DFT results

According to DFT-PBEsol, aluminum on the silicon site (AlSi) in FeCu2SiSe4 (Fmm2, no. 42) (sublattice concentration 1/4) (remark: doubtful) has a total spin magnetic moment of the cell of 0.033 μB and a highest spin moment of any atom of 3.123 μB.
At the DFT-PBEsol level, a neutral Ti-on-In antisite (site 1 of 2) in CaIn2TiO6 (R3) (40-atom cell) (remark: doubtful: the moment doesn't fit the electron count, so bands are partly filled on this k-mesh) shows a total spin magnetic moment of the cell of 0.512 μB and a highest spin moment of any atom of 0.065 μB.
At the r2SCAN+rVV10 level, a neutral missing sulfur atom (VS) (next to 1 Ag and 3 Cr) in TaCr3Ag2S8 (R-3m, no. 166) (periodic cell with 28 atoms) shows a total spin magnetic moment of the cell of 18 μB and a highest spin moment of any atom of 2.935 μB.
According to AM05, As substituting for Si in Mg2SiO4 (P-3m1) (1 in 6) has a total spin magnetic moment of the cell of 0.999 μB and a highest spin moment of any atom of 0.254 μB.
According to AK13, a neutral missing aluminum atom (VAl) (site 5 of 5) in Al5Ga2P5As2 (Cm, no. 8) (periodic cell with 28 atoms) (remark: doubtful: the moment doesn't fit the electron count, so bands are partly filled on this k-mesh) has a total spin magnetic moment of the cell of 2.785 μB and a highest spin moment of any atom of 0.310 μB.
According to HSE06+D3(BJ), vanadium on the niobium site in 1T-NbSe2 (sublattice concentration 1/9) (remark: doubtful) has a total spin magnetic moment of the cell of 1.635 μB.
According to DFT-PBEsol, hydrogen on the oxygen site (HO) in sinoite (Si2N2O) (sublattice concentration 1/12) has a total spin magnetic moment of the cell of 1 μB and a highest spin moment of any atom of 0.106 μB.
According to MS-PBEl, nitrogen on the oxygen site (NO) (site 1 of 4) in ordered Mg0.875Zn0.125O (Pmmm, no. 47) (sublattice concentration 1/16) has a total spin magnetic moment of the cell of 0.999 μB and a highest spin moment of any atom of 0.505 μB.
At the DFT-r2SCAN level, germanium on the antimony site (GeSb) in Ag3K3Sb2 (R-3m, no. 166) (sublattice concentration 1/8) shows a total spin magnetic moment of the cell of 1 μB and a highest spin moment of any atom of 0.253 μB.
At the r2SCAN+rVV10 level, a neutral missing gallium atom (VGa) (site 2 of 3) in Al4Ga3As6Sb (Imm2, no. 44) (periodic cell with 28 atoms) (remark: doubtful: the moment doesn't fit the electron count, so bands are partly filled on this k-mesh) shows a total spin magnetic moment of the cell of 0.762 μB and a highest spin moment of any atom of 0.134 μB.
According to DFT-PBEsol, tellurium on the sulfur site (TeS) in Co2Na5S4Br (Imm2, no. 44) (sublattice concentration 1/12) has a total spin magnetic moment of the cell of 0.000 μB and a highest spin moment of any atom of 1.745 μB.
According to DFT-r2SCAN, a neutral F vacancy in NbGaF6 (P312) (24-atom cell) has a total spin magnetic moment of the cell of 0.999 μB and a highest spin moment of any atom of 0.804 μB.
According to MGGAC, Mg substituting for Ge in alpha-PbO2-type GeO2 (Pbcn) (1 in 8) has a total spin magnetic moment of the cell of 1.999 μB and a highest spin moment of any atom of 0.417 μB.
At the DFT-HSE06 level, a neutral missing nitrogen atom (VN) (next to 3 Mo and 3 Nb) in CrMoNb2N4 (Pm, no. 6) (periodic cell with 32 atoms) shows a total spin magnetic moment of the cell of 1.131 μB and a highest spin moment of any atom of 2.533 μB.
At the DFT-r2SCAN level, a neutral missing germanium atom (VGe) (site 2 of 5) in NiPt4Ti5Ge5 (Cm, no. 8) (periodic cell with 45 atoms) shows a total spin magnetic moment of the cell of 2 μB and a highest spin moment of any atom of 0.275 μB.
According to DFT-r2SCAN, P substituting for O (site 4 of 5) in RbLaW2O8 (C2/m) (1 in 16) has a total spin magnetic moment of the cell of 1 μB.